DFT results

At the r²SCAN+rVV10 level, a film of Li(110) on BaNb4O6(001) shows an interface separation energy of 1.83 J/m^2, a closest atomic contact across the interface of 1.86 Å and a work function of the film minus that of the substrate of 0.0886 eV. According to r²SCAN+rVV10, R-3m Sb(0001) on Fm-3m TaN(100) has an interface separation energy of 0.891 J/m^2, a closest atomic contact across the interface of 2.84 Å and a work function of the film minus that of the substrate of 1.13 eV. At the r²SCAN+rVV10 level, Pnma Ir3Si4(100) on P-6m2 WC(10-10), fit 2 shows an interface separation energy of 3.38 J/m^2, a closest atomic contact across the interface of 1.84 Å and a work function of the film minus that of the substrate of -0.674 eV. At the r²SCAN+rVV10 level, a film of YZn(100) on TiC(100) shows an interface separation energy of 2.61 J/m^2, a closest atomic contact across the interface of 2.47 Å and a work function of the film minus that of the substrate of -1.26 eV. At the r²SCAN+rVV10 level, a film of WN(10-10) on TiN(100), coincidence cell 2 shows an interface separation energy of 1.56 J/m^2, a closest atomic contact across the interface of 2.11 Å and a work function of the film minus that of the substrate of 2.21 eV. According to r²SCAN+rVV10, a film of IrSi(101) on Ba2SnO4(001) (remark: this method failed a lab check: work of separation) has an interface separation energy of 1.31 J/m^2. According to r²SCAN+rVV10, a Mo(110)/ZrN(110) stack has a work of interfacial separation per unit area of 3.87 J/m^2, an adhesion energy Wad (capped at twice the metal's surface energy) of 3.87 J/m^2, a wetting angle θ of 81.6 degrees and an equilibrium interfacial distance d0 of 2.14 Å. At the r²SCAN+rVV10 level, a film of Cu2SnTe3(101) on Ge2Sb2Te5(0001) (remark: this method failed a lab check: work of separation) shows an interface separation energy of 0.412 J/m^2. According to r²SCAN+rVV10, Fddd TiGe2(010) on Fm-3m Cu(111) has an interface separation energy of 2.63 J/m^2, a closest atomic contact across the interface of 2.32 Å and a work function of the film minus that of the substrate of -0.253 eV. According to r²SCAN+rVV10, Fd-3m ZnGa2O4(111) on Fd-3m MgAl2O4(111), fit 3 has an interface separation energy of 5.72 J/m^2, a closest atomic contact across the interface of 1.92 Å and an interface dipole potential step ΔV of 1.56 eV. At the r²SCAN+rVV10 level, a film of Pb(100) on AgLaOS(103), coincidence cell 2 (remark: this method failed a lab check: work of separation) shows an interface separation energy of 0.907 J/m^2. At the r²SCAN+rVV10 level, a film of Pt(111) on AlB2(10-11) shows an interface separation energy of 4.12 J/m^2, a closest atomic contact across the interface of 2.08 Å and a work function of the film minus that of the substrate of 1.31 eV. At the r²SCAN+rVV10 level, a film of Mg(0001) on Ta2N(0001) shows an interface separation energy of 3.17 J/m^2, a closest atomic contact across the interface of 3.01 Å and a work function of the film minus that of the substrate of -1.10 eV. At the r²SCAN+rVV10 level, a film of AlGaAs2(001) [zincblende (100)] on SiO2(001) (I-42d) shows an interface separation energy of 0.740 J/m^2, a closest atomic contact across the interface of 1.80 Å and an interface dipole potential step ΔV of -1.72 eV. At the r²SCAN+rVV10 level, a film of Na(110) on YGe(010) shows an interface separation energy of 0.922 J/m^2, a closest atomic contact across the interface of 2.93 Å and a work function of the film minus that of the substrate of -1.55 eV. According to r²SCAN+rVV10, a film of V(100) on Ta(100) has an interface separation energy of 4.60 J/m^2, a closest atomic contact across the interface of 2.52 Å and a work function of the film minus that of the substrate of -0.0293 eV.